First-principles data

Rh2Bi (space group Fm-3m, No. 225), neutral Rh-site vacancy, 24-atom simulation cell, Rh-rich chemical potentials / SevenNet-0 (machine-learned potential) / energy of formation: -0.24 eV